Sb8Te9 [R-3m, No. 166] by r2SCAN+rVV10 -> energy above hull 3 meV/atom
Pd2CuK3F9 [C2/m, No. 12] by r2SCAN -> energy above hull 17 meV/atom
Ga8In6Mg [R-3, No. 148] by r2SCAN -> energy above hull 76 meV/atom
Al2FeMn [Cmmm, No. 65] by r2SCAN -> energy above hull 4 meV/atom
NaNpI4 [C2/m] by r2SCAN+rVV10 -> energy above hull 43 meV/atom
AgIn5 [Cmmm] by r2SCAN -> energy above hull 71 meV/atom
InZn2TiHf [Amm2, No. 38] by r2SCAN -> energy above hull 33 meV/atom
Sm4O4Se3 [Amm2, No. 38] by r2SCAN -> energy above hull 0.0 meV/atom
CeSm4N5 [I4/m] by r2SCAN -> energy above hull 1 meV/atom
SnGaIn3 [P2_1/m, No. 11] by r2SCAN -> energy above hull 87 meV/atom
SnP7 [P2_1/c, No. 14] by r2SCAN -> energy above hull 27 meV/atom
ZnNi3La2As4 [P-4m2, No. 115] by r2SCAN -> energy above hull 53 meV/atom
AgTl3Te2Se6 [C2/m, No. 12] by r2SCAN+rVV10 -> energy above hull 20 meV/atom
Ga3In6Zn [P2_1/c, No. 14] by r2SCAN -> energy above hull 51 meV/atom
Mn8AgLa7O23 [Pm, No. 6] by r2SCAN+U -> energy above hull 55 meV/atom, states at Fermi level 0.09 per eV per atom, unenhanced Sommerfeld coefficient 8.6 mJ/(mol K²), density 6.54 g/cm³
NiIn4 [Im-3m] by r2SCAN -> energy above hull 55 meV/atom
GaMnTi2 [P4/mmm, No. 123] by r2SCAN -> energy above hull 18 meV/atom
IrMnHf2 [Fm-3m, No. 225] by r2SCAN -> energy above hull 39 meV/atom
BiIn6Ca [Cmmm, No. 65] by r2SCAN -> energy above hull 108 meV/atom
Fe2GaAl [P4/mmm] by r2SCAN -> energy above hull 5 meV/atom, states at Fermi level 0.20 per eV per atom, unenhanced Sommerfeld coefficient 1.92 mJ/(mol K²), density 6.76 g/cm³
Fe8La20C12Te7 [Fm-3m, No. 225] by r2SCAN -> energy above hull 0.0 meV/atom, cohesive energy 5.53 eV/atom, density 6.29 g/cm³, formation energy with spin-orbit coupling -0.777 eV/atom
SnCa2N [P2_1/m, No. 11] by r2SCAN -> energy above hull 64 meV/atom, cohesive energy 3.87 eV/atom, states at Fermi level 0.18 per eV per atom, unenhanced Sommerfeld coefficient 1.68 mJ/(mol K²), density 3.86 g/cm³, formation energy with spin-orbit coupling -0.821 eV/atom
Ca4SiN [Cmcm] by r2SCAN+rVV10 -> energy above hull 46 meV/atom, cohesive energy 3.78 eV/atom
ZnIn5 [P-6m2] by r2SCAN -> energy above hull 85 meV/atom
MoS2Cl3 [P2_1/c, No. 14] by r2SCAN+U+rVV10 -> energy above hull 196 meV/atom
FeMn3Ta2 [R-3m, No. 166] by r2SCAN -> energy above hull 41 meV/atom
Ti4WMn5 [P4/mmm] by r2SCAN -> energy above hull 34 meV/atom
CoMn3Ti2 [R-3m, No. 166] by r2SCAN -> energy above hull 34 meV/atom